Calculated properties

With PET-OMAD-S (machine-learned potential), we obtain for La4ZnAg2Ga [#166] (R-3m site ordering, fraction of unlike pairs = 50%) an energy relative to the R-3m order with 100% unlike pairs of -11.90 meV/atom.
Calculations on ordered Mg0.5Zn0.5ZrPt2 [#160] (R3m site ordering, fraction of unlike pairs = 50%) with DFT-HSE06 (remark: doubtful: it includes the strain energy of another functional's geometry) yield an energy relative to the R-3m order with 100% unlike pairs of 56.68 meV/atom.
With DFT-HSE06, we obtain for TiNb2Ru4Al [R-3m] (R-3m order with 50% unlike pairs) (remark: doubtful: it includes the strain energy of another functional's geometry) an energy relative to the R-3m order with 100% unlike pairs of 17.27 meV/atom.
With rMS-RPBEl, we obtain for FeCu2Al4 [#166] (R-3m site ordering, fraction of unlike pairs = 50%) (remark: doubtful: it includes the strain energy of another functional's geometry) an energy relative to the R-3m order with 100% unlike pairs of 71.75 meV/atom.